DFT results

| Formula | Space group | Method | Result |
|---|---|---|---|
| Ho₄Co₃Ga₁₆ | P4/mmm | DFT (r2SCAN) | first-neighbor distance r(Co–Ga) 2.36 Å; shortest Ga–Ga distance 2.53 Å; first-neighbor distance r(Ho–Ga) 2.96 Å |
| ScGa2Al6 | C2/m | DFT (r2SCAN) | first-neighbor distance r(Ga–Al) 2.72 Å; shortest Al–Al distance 2.75 Å; first-neighbor distance r(Sc–Ga) 2.81 Å |
| CePtSnH₂ | P6₃/mmc | DFT (r2SCAN) | first-neighbor distance r(Pt–H) 1.70 Å; first-neighbor distance r(Sn–H) 2.55 Å; first-neighbor distance r(Ce–H) 2.69 Å |
| Y₂CoAu | P4/mmm | DFT (r2SCAN) | first-neighbor distance r(Y–Co) 2.97 Å; first-neighbor distance r(Y–Au) 3.09 Å |
| SrIn₄ | C2/m | DFT (r2SCAN) | shortest In–In distance 2.88 Å; first-neighbor distance r(Sr–In) 3.50 Å |
| TlMnCl₃ | Pnma | r2SCAN+U | first-neighbor distance r(Mn–Cl) 2.53 Å; first-neighbor distance r(Tl–Cl) 3.26 Å |
| VFeCu | Cmcm | DFT (r2SCAN) | first-neighbor distance r(V–Fe) 2.50 Å; shortest Cu–Cu distance 2.51 Å |
| Tl6RuO6 | R-3 | DFT (r2SCAN) | first-neighbor distance r(Ru–O) 1.95 Å; first-neighbor distance r(Tl–O) 2.45 Å |